Simulation summary

formula, symmetry, theory, density ρ [g/cm³], atomisation energy per atom [eV/atom], density of states at the Fermi level [per eV per atom]
La4InAl3, Amm2, DFT (r2SCAN), 5.67, 4.10, 0.354